Simulation summary

We ran PET-MAD-S 1.6 (machine-learned potential) on Zr₂CAs in R3m and found that its formation energy per atom is -1.2 eV per atom.
When VTiZr₄Hf₂N₄ in Imm2 is calculated with AM05 (remark: doubtful: it includes the strain energy of another functional's geometry), the formation energy per atom is -1.4 eV per atom.
We ran PET-OMAD-S (machine-learned potential) on Pb₆Se₅Te in C2/m and found that its formation energy per atom is -0.5 eV per atom.
When PtCuGa4 in P4/mmm is calculated with DFT-r2SCAN, the formation energy per atom is -0.4 eV per atom.
We ran DFT-PBEsol on Pb₃BeS₄ in C2/m and found that its formation energy per atom is -0.5 eV per atom.
We ran PET-MAD-S 1.6 (machine-learned potential) on AlGaIn₂Sb₄ in Pmm2 and found that its formation energy per atom is -0.2 eV per atom.
We ran DFT-r2SCAN on Nb3VC2Si2 in Pm and found that its formation energy per atom is -0.5 eV per atom.
When ZnAu₃ in Cmmm is calculated with optB88-vdW, the formation energy per atom is -0.1 eV per atom.
When InAl2AsP2 in P3m1 is calculated with DFT-HSE06, the formation energy per atom is -0.6 eV per atom.
When Ti3IrRhIn3 in P-6 is calculated with r²SCAN+SOC, the formation energy per atom is -0.6 eV per atom.
We ran TM on In3Al2N2P3 in R3m and found that its formation energy per atom is -0.2 eV per atom.
When InNbTi₂ in P4/mmm is calculated with WC, the formation energy per atom is -0.2 eV per atom.
When Sn₂Pb₂HgTe₅ in Imm2 is calculated with DFT (LDA) (remark: doubtful: it includes the strain energy of another functional's geometry), the formation energy per atom is -0.2 eV per atom.
We ran TM on Ru₂TaZr in P4/mmm and found that its formation energy per atom is -0.5 eV per atom.
We ran rev-vdW-DF2 on AuSr₃N in Pm3̄m and found that its formation energy per atom is -0.6 eV per atom.
When TiWGeSi₃ in P4/mmm is calculated with DFT-r2SCAN, the formation energy per atom is -0.3 eV per atom.
We ran vdW-DF2 on Ti₂YN₃ in P3̄m1 and found that its formation energy per atom is -1.7 eV per atom.
When AgIrY₂C in P4/mmm is calculated with DFT-r2SCAN, the formation energy per atom is -0.7 eV per atom.
We ran PET-MAD-S 1.6 (machine-learned potential) on NaLiSnF6 in P312 and found that its formation energy per atom is -3.0 eV per atom.
We ran DFT-HSE06 on In3Al2PAs4 in R3m and found that its formation energy per atom is -0.4 eV per atom.
When V₂NiTe₄ in C2/m is calculated with DFT-r2SCAN, the formation energy per atom is -0.3 eV per atom.
We ran vdW-DF-C09 on TaNi5 in Cmmm (remark: doubtful: it includes the strain energy of another functional's geometry) and found that its formation energy per atom is -0.3 eV per atom.
We ran SevenNet-l3i5 (machine-learned potential) on CsRbTeF6 in P3 and found that its formation energy per atom is -2.5 eV per atom.
When ZrSiC₂ in Pmn2₁ is calculated with DFT-HSE06 (remark: doubtful: it includes the strain energy of another functional's geometry), the formation energy per atom is -0.2 eV per atom.